Simulation summary

slab model of the monoclinic HfO2 (011) surface (P21/c, free-standing, 8 cation layers), double-sided H2O adsorption, 2 per side per 37 Å² cell by one-shot HSE06 on r2SCAN+rVV10 orbitals and geometries (remark: the same calculation in r2SCAN+rVV10 missed its lab check) -> surface energy (mean of both faces, relative to the crystal and free H2O at 0 K) 0.15 J/m², energy change from the bare film (per H2O taken up, negative if favorable) -1.701 eV
a free-standing (010) film of 6 cation layers cut from polar orthorhombic (Pca21) ZrO2, polar axis c, with 2 NH3 taken up on each face per 27 Å² cell by one-shot HSE06 on r2SCAN+rVV10 orbitals and geometries (remark: not checked against measurements) -> surface energy (mean of both faces, relative to the crystal and free NH3 at 0 K) 0.83 J/m², energy relative to the bulk monoclinic (P21/c) phase and free NH3 at 0 K 293.8 meV per cation, energy of the crystal that it was cut from relative to the bulk monoclinic (P21/c) phase 62.4 meV per cation, energy change from the bare film (per NH3 taken up, negative if favorable) -0.769 eV
vacuum-separated Hf0.5Zr0.5O2 (101) slab containing 5 cation planes and constructed from the tetragonal structure (space group P42/nmc), hkl for a 3.6 × 3.6 × 5.2 Å cell, Hf/Zr planes alternating, +4 O (peroxide) per face per 45 Å² by r2SCAN+rVV10 (remark: not checked against measurements; it may have no barrier to the lower form; only metastable) -> surface energy (mean of both faces, relative to the crystal and free O2 at 0 K) 2.20 J/m², energy relative to the bulk monoclinic (P21/c) phase and free O2 at 0 K 712.7 meV per cation, energy change from the bare film (per O added as a peroxide, taking up O2, negative if favorable) 0.484 eV, energy above the lowest structure found for this film 25 meV per cation, magnitude of the difference between its faces' vacuum levels 0.46 eV, change in ionisation energy from the bare film (from the bulk band edge, mean of both faces) 0.41 eV